Simulation summary

compound, case, theory, remark, result
a free-standing (111) film of 6 cation layers cut from polar orthorhombic (Pca21) HfO2, "polar axis c, with 1 × (OH⁻ added on the positive face and H⁺ added on the negative face), doped with 2 Gd for Hf and 1 O vacancy per 45 Å² cell, dopants in the middle layers", r²SCAN on r²SCAN+rVV10 geometries, not checked against measurements; the doped film is only metastable; sensitive to the arrangement of H; its sign can depend on which middle layer the dopants took, E_vac offset change vs. undoped film (P+ face minus P− face) 0.04 eV
unsupported (001) nanosheet comprising 6 cationic layers of orthorhombic Pca21-Hf0.5Zr0.5O2, "polar axis c, Hf and Zr in alternating planes, 1×2 cell, with 2 OH⁻ on the positive face and 2 H⁺ on the negative face, doped with 2 Dy for Hf and 1 O vacancy per 53 Å² cell, dopants in the outermost cation layer at the negative face", r²SCAN+rVV10, not checked against measurements; includes a lasting rearrangement of the host; sensitive to the arrangement of H, E_vac offset change vs. undoped film (P+ face minus P− face) -0.77 eV
a free-standing (001) film of 6 cation layers cut from polar orthorhombic (Pca21) ZrO2, "polar axis c, 1×2 cell, with 2 × (OH⁻ added on the positive face and H⁺ added on the negative face), doped with 1 Nb for Zr and 1 N for O per 53 Å² cell, dopants in the outermost cation layer at the polarization's positive face", LDA on r²SCAN+rVV10 geometries, not checked against measurements; includes a lasting rearrangement of the host; sensitive to the arrangement of H, E_vac offset change vs. undoped film (P+ face minus P− face) -0.19 eV
a free-standing (001) film of 6 cation layers cut from polar orthorhombic (Pca21) ZrO2, "polar axis c, 1×2 cell, with 2 × (OH⁻ added on the positive face and H⁺ added on the negative face), doped with 1 Sn for Zr per 53 Å² cell, dopants in the outermost cation layer at the polarization's positive face", LDA on r²SCAN+rVV10 geometries, not checked against measurements; sensitive to the arrangement of H, E_vac offset change vs. undoped film (P+ face minus P− face) 0.01 eV
unsupported (111) nanosheet comprising 6 cationic layers of orthorhombic Pca21-ZrO2, "Ps ∥ c, 1×2, 2 OH⁻ added on the face the polarization points toward and 2 H⁺ on the opposite face, 1 Si for Zr per 92 Å² cell, dopants in the middle of the film", PBEsol on r²SCAN+rVV10 geometries, not checked against measurements; sensitive to the arrangement of H; its sign can depend on which middle layer the dopants took, E_vac offset change vs. undoped film (P+ face minus P− face) -0.36 eV
M-phase (P21/c) Hf0.5Zr0.5O2 (001) film with 6 layers of metal ions and vacuum on both sides, "2×1 cell with Hf and Zr in alternating planes, unpassivated surfaces, 1 Ba replacing Hf and 1 O vacancy per 53-Å² cell, dopants centrally placed", PBEsol on r²SCAN+rVV10 geometries, not checked against measurements; its sign can depend on which middle layer the dopants took, "change with doping in E_vac(high) − E_vac(low), with high and low denoting the faces as ranked before doping -0.56 eV"
free-standing wurtzite (P6_3mc) GaN(0001) slab with 7 cation layers, "2×2 surface cell, positive face with 3 OH⁻ added, negative face with 3 H⁺ added, 1 Sc replacing Ga per 35 Å² cell, located in the middle layers", LDA on r²SCAN+rVV10 geometries, not checked against measurements; sensitive to the arrangement of H; its sign can depend on which middle layer the dopants took, E_vac offset change vs. undoped film (P+ face minus P− face) -0.01 eV
a free-standing (001) film of 6 cation layers cut from polar orthorhombic (Pca21) Hf0.5Zr0.5O2, "polar axis c, Hf and Zr in alternate planes, 1×2 cell, with 2 × (OH⁻ added on the positive face and H⁺ added on the negative face), doped with 1 Ta for Hf and 1 N for O per 53 Å² cell, dopants in the outermost cation layer at the polarization's negative face", r²SCAN on r²SCAN+rVV10 geometries, not checked against measurements; sensitive to the arrangement of H, E_vac offset change vs. undoped film (P+ face minus P− face) -1.04 eV
unsupported (001) nanosheet comprising 6 cationic layers of orthorhombic Pca21-Hf0.5Zr0.5O2, "P ∥ c, Hf/Zr layer-ordered, 1×2 supercell, passivated by 2 OH⁻ on the +P face and 2 H⁺ on the −P face, 2 Sm_Hf + 1 V_O per 53 Å², dopants in the top cation layer of the +P face", PBEsol on r²SCAN+rVV10 geometries, not checked against measurements; includes a lasting rearrangement of the host; sensitive to the arrangement of H, E_vac offset change vs. undoped film (P+ face minus P− face) -0.28 eV
unsupported (111) nanosheet comprising 6 cationic layers of orthorhombic Pca21-HfO2, "c-polarized, +P face with 1 extra OH⁻ and −P face with 1 extra H⁺, doped 2 La for Hf with 1 O vacancy per 45 Å² cell, dopants central", LDA on r²SCAN+rVV10 geometries, not checked against measurements; sensitive to the arrangement of H; its sign can depend on which middle layer the dopants took, E_vac offset change vs. undoped film (P+ face minus P− face) 0.00 eV
a free-standing (0001) film of 7 cation layers cut from wurtzite (P63mc) GaN, "2×2 cell, with 3 × (OH⁻ added on the positive face and H⁺ added on the negative face), doped with 1 Y for Ga per 35 Å² cell, dopants in the middle layers", r²SCAN on r²SCAN+rVV10 geometries, not checked against measurements; sensitive to the arrangement of H; its sign can depend on which middle layer the dopants took, E_vac offset change vs. undoped film (P+ face minus P− face) -0.11 eV
free-standing wurtzite (P6_3mc) AlN(0001) slab with 7 cation layers, "2×2 surface cell, positive face with 3 OH⁻ added, negative face with 3 H⁺ added, 1 Lu replacing Al per 33 Å² cell, located in the positive face's outermost cation layer", r²SCAN+rVV10, not checked against measurements; includes a lasting rearrangement of the host; sensitive to the arrangement of H, E_vac offset change vs. undoped film (P+ face minus P− face) -0.24 eV
unsupported 6-cation-layer Hf0.5Zr0.5O2 (101) slab cleaved from the tetragonal P42/nmc phase, "indexed on a 3.6 × 3.6 × 5.2 Å cell, Hf and Zr in alternate planes, with 2 H2O taken up on each face, doped with 1 La for Hf and 1 interstitial H per 45 Å² cell, dopants in the outermost cation layer at the face with the higher vacuum level before doping", r²SCAN on r²SCAN+rVV10 geometries, not checked against measurements; sensitive to the arrangement of H, "change with doping in E_vac(high) − E_vac(low), with high and low denoting the faces as ranked before doping -0.91 eV"
unsupported (001) nanosheet comprising 6 cationic layers of orthorhombic Pca21-ZrO2, "polar axis along c, 1×2 cell of 53 Å² with 2 Nd on Zr sites in the middle layers, 1 O vacancy, and 2 each of OH⁻ added on the positive face and H⁺ on the negative face", r²SCAN on r²SCAN+rVV10 geometries, not checked against measurements; includes a rearrangement of a face; sensitive to the arrangement of H; its sign can depend on which middle layer the dopants took, E_vac offset change vs. undoped film (P+ face minus P− face) -1.43 eV
unsupported (001) nanosheet comprising 6 cationic layers of orthorhombic Pca21-HfO2, "polar axis along c, 1×2 cell of 52 Å² with 1 Mg on Hf sites in the middle layers, 1 O vacancy, and 2 each of OH⁻ added on the positive face and H⁺ on the negative face", r²SCAN+rVV10, not checked against measurements; the doped film is only metastable; includes a lasting rearrangement of the host; includes a rearrangement of a face; sensitive to the arrangement of H; its sign can depend on which middle layer the dopants took, E_vac offset change vs. undoped film (P+ face minus P− face) -1.32 eV
unsupported 6-cation-layer HfO2 (101) slab cleaved from the tetragonal P42/nmc phase, "indexed on a 3.6 × 3.6 × 5.2 Å cell, with 2 H2O taken up on each face, doped with 2 Y for Hf and 1 O vacancy per 45 Å² cell, dopants in the second cation layer at the face with the lower vacuum level before doping", PBEsol on r²SCAN+rVV10 geometries, not checked against measurements; sensitive to the arrangement of H, "change with doping in E_vac(high) − E_vac(low), with high and low denoting the faces as ranked before doping 1.14 eV"
a free-standing (-111) film of 6 cation layers cut from monoclinic (P21/c) ZrO2, "with 2 H2O taken up on each face, doped with 1 Al for Zr and 1 interstitial H per 44 Å² cell, dopants in the outermost cation layer", LDA on r²SCAN+rVV10 geometries, not checked against measurements; sensitive to the arrangement of H, change in vacuum-level discontinuity on dopant incorporation (surface near the dopants minus remote surface) -0.44 eV